Calculated properties

With r2SCAN+rVV10, we obtain for Ca7Ge4Cl28 in P-1, #2 a net magnetic moment μ of 0.0 μB per atom.

Calculations on Lu3Sc2Ge3 in P6_3/mcm, #193 with PBEsol yield a net magnetic moment μ of 0.0 μB per atom.

Calculations on K20NaGe5O4 in F-43m, #216 with r2SCAN yield a net magnetic moment μ of 0.0 μB per atom.

With HSE06+D3, we obtain for PtSe2 in R-3m, #166 a net magnetic moment μ of 0.0 μB per atom.

With r2SCAN+U+rVV10, we obtain for Cr3VO6 in R3, #146 a net magnetic moment μ of 0.1 μB per atom.

Calculations on CdSe in P4_2/mnm, #136 with HSE06 yield a net magnetic moment μ of 0.0 μB per atom.

With HSE06, we obtain for Mg5SeS4 in R3m a net magnetic moment μ of 0.0 μB per atom.

Calculations on CuTcO4 in Cmcm, #63 with r2SCAN+U yield a net magnetic moment μ of 0.0 μB per atom.

Calculations on Pd12P2H5 in P4mm, #99 with r2SCAN yield a net magnetic moment μ of 0.0 μB per atom.

With r2SCAN+rVV10, we obtain for ZrRuOsSn in F-43m, #216 a net magnetic moment μ of 0.0 μB per atom.

With r2SCAN+U, we obtain for V2O5 in P21/c a net magnetic moment μ of 0.0 μB per atom.

Calculations on VWO4 in Pc, #7 with r2SCAN+U yield a net magnetic moment μ of 0.5 μB per atom.

Calculations on Ni2FeS3 in Pmmn with r2SCAN yield a net magnetic moment μ of 0.0 μB per atom.

With r2SCAN+rVV10, we obtain for ZnPt2Te2 in R-3m, #166 a net magnetic moment μ of 0.0 μB per atom.

Calculations on Mo2GeSi in P-6m2, #187 with r2SCAN yield a net magnetic moment μ of 0.0 μB per atom.

With r2SCAN, we obtain for Mo3Pd4 in R-3, #148 a net magnetic moment μ of 0.0 μB per atom.

Calculations on KNaSb2Se2S2 in P1, #1 with r2SCAN+rVV10 yield a net magnetic moment μ of 0.0 μB per atom.

With r2SCAN+rVV10, we obtain for DySi3O in R-3m (remark: 4f moments left out) a net magnetic moment μ of 0.0 μB per atom.

Calculations on Sr5CaSn2Se4S4 in Cm with r2SCAN+rVV10 yield a net magnetic moment μ of 0.0 μB per atom.

Calculations on AgAuGaAlTe4 in I-4, #82 with r2SCAN+rVV10 yield a net magnetic moment μ of 0.0 μB per atom.

With HSE06+D3, we obtain for Bi2SnS4 in R-3m a net magnetic moment μ of 0.0 μB per atom.

Calculations on Cs3H2I in P-3m1, #164 with r2SCAN+rVV10 yield a net magnetic moment μ of 0.0 μB per atom.

With r2SCAN, we obtain for LiAgGa2S4 in Pmn2_1, #31 a net magnetic moment μ of 0.0 μB per atom.

Calculations on WIr2B6 in Cmcm with r2SCAN yield a net magnetic moment μ of 0.0 μB per atom.

With r2SCAN+rVV10, we obtain for Rb2CdSiTe4 in C2, #5 a net magnetic moment μ of 0.0 μB per atom.

Calculations on KCdAs in P6_3/mmc, #194 with r2SCAN+rVV10 yield a net magnetic moment μ of 0.0 μB per atom.

Calculations on KBaAu4 in P6/mmm, #191 with r2SCAN yield a net magnetic moment μ of 0.0 μB per atom.

With r2SCAN, we obtain for YScSe2 in Fd-3m, #227 a net magnetic moment μ of 0.0 μB per atom.

With r2SCAN+rVV10, we obtain for NbI3 in Pmmn, #59 a net magnetic moment μ of 0.0 μB per atom.

Calculations on LuGaO3 in P2_1/c, #14 with r2SCANh yield a net magnetic moment μ of 0.0 μB per atom.

Calculations on BeHgGeSiAs4 in I-4, #82 with HSEsol yield a net magnetic moment μ of 0.0 μB per atom.

Calculations on Sc5O4 in P-3m1, #164 with r2SCAN (remark: the magnetic order is undecided) yield a net magnetic moment μ of 0.0 μB per atom.